First-principles data

Calculations on a (112̄0)-oriented surface of In₄GaAs₃Sb₂ (R3m) (thickness t = 6.6 Å) with HSE12+SOC yield a calculated bandgap energy of 0.98 eV.
Calculations on Y₂CuAgSe₄ (Pm) with r2SCAN yield a calculated bandgap energy of 1.61 eV.